Calculated properties

According to rev-vdW-DF2, ordered WPbS2.5Se1.5 [P3m1] (at a pressure of 1 GPa) (remark: doubtful: this method may have relaxed the cell to another structure than the given one) has an atomic volume of 21 Å3/atom.

According to r2SCAN+rVV10, CrMo2O8 [P-3m1] has an atomic volume of 14 Å3/atom.